DFT results

compound  symmetry  theory  result
monoclinic Ca2P2Se6  P21/c  r²SCAN  P 3p orbital occupancy per atom 3.0; Se 4p orbital occupancy per atom 4.7; Se 4p-band center vs. VBM (occupied states) -1.89 eV
orthorhombic Hf2NbGe6  C222  r²SCAN  Hf 5d orbital occupancy per atom 3.3; occupied Hf 5d band center relative to the Fermi level -2.55 eV; Nb 4d orbital occupancy per atom 4.4; occupied Nb 4d band center relative to the Fermi level -2.23 eV; Ge 4s orbital occupancy per atom 1.4; occupied Ge 4s band center relative to the Fermi level -8.40 eV
hexagonal MgHf2Al3  P63/mmc  r²SCAN  Hf 5d orbital occupancy per atom 3.2; occupied Hf 5d band center relative to the Fermi level -1.59 eV; Al 3p orbital occupancy per atom 2.5; occupied Al 3p band center relative to the Fermi level -3.28 eV
hexagonal Zr3Rh2PdZn3  P-62m  r²SCAN  Zr 4d orbital occupancy per atom 3.2; occupied Zr 4d band center relative to the Fermi level -2.35 eV; Rh 4d orbital occupancy per atom 8.4; occupied Rh 4d band center relative to the Fermi level -3.02 eV; Pd 4d orbital occupancy per atom 9.5; occupied Pd 4d band center relative to the Fermi level -3.51 eV